{"formula": "tetragonal (P42/nmc) ZrO2 with Sc on 12.5% of the cation sites and compensating vacancies on 3.12% of the O sites", "case": "clamped to the polar phase's (001) plane at +2% biaxial strain, in its own lowest orientation, one quasi-random Zr28Sc4O62 cell", "xc": "r2SCAN+rVV10", "remark": "the tetragonal cell is distorted, and is tetragonal only on average", "Sc effective coordination number": 6.0, "mean Sc bond length [angstrom]": 2.121, "Zr effective coordination number": 6.4, "mean Zr bond length [angstrom]": 2.132, "O effective coordination number": 3.3, "mean O bond length [angstrom]": 2.134}
{"formula": "V_O defect in amorphous In-Mg-Zn oxide, In/Mg/Zn = 3/1/2", "case": "mean over sites", "xc": "DD-PBE0", "remark": "a learned potential made the glass; leaves out levels buried in the valence band, so may be too shallow; some of its traps are shallow in r2SCAN, and may ionise in a larger cell", "position of the filled Kohn-Sham defect state relative to the CBM, q = 0 [eV]": -1.79}
{"formula": "amorphous In-Ga-Zn-O (In:Ga:Zn = 3:1:1)", "case": "In atom (bonded to 6 O; 3.67 Å from the defect) at interstitial H (charge +1; as a hydroxyl; nearest metals In at 2.6 Å, In at 2.6 Å, In at 2.6 Å, Ga at 2.7 Å and In at 2.8 Å)", "xc": "HSE06 on r2SCAN geometries", "remark": "such values missed their lab check, which had only other elements; a learned potential made the glass; includes a lasting rearrangement of the glass", "C_Q(¹¹⁵In) [MHz]": -160}
{"formula": "α-AlF3", "sg": "R-3c", "case": "interstitial Au", "xc": "HSE06", "remark": "a lower state may be missing; spin-orbit coupling matters here, and is left out; less sure for a partly filled d or f shell; the host's gap may be too narrow; this method missed its lab check", "(2+/1+) thermodynamic transition level above the valence band edge [eV]": 1.94, "(2+/1+) thermodynamic transition level below the conduction band edge [eV]": 8.61, "(1+/1-) thermodynamic transition level above the valence band edge [eV]": 7.28, "(1+/1-) thermodynamic transition level below the conduction band edge [eV]": 3.27}